{"formula": "Zn2PbSe4", "sg": "I-4, #82", "case": "at the lattice parameters of Zn2SnSe4", "xc": "r2SCAN", "mean distance to the nearest neighbour [Å]": 2.481, "mean distance from the Pb site to its 4 nearest neighbours [Å]": 2.644}